Simulation summary

r2SCAN on HSE06 geometries predicts that Ca on Ga's site next to interstitial Li in wurtzite GaN in P63mc (charge +1, spin 1/2, about Cs symmetry, nucleus: N with 4 Ga at 1.92 to 1.95 Å, 2.81 Å from the atom with the most spin, mean of 2 alike) (remark: in a test radical the isotropic part was over 25% off the all-electron value) has an isotropic hyperfine parameter A_iso of ¹⁴N of 5.37 MHz and an axial part b of the ¹⁴N hyperfine interaction (A∥ = a_iso + 2b) of 3.88 MHz.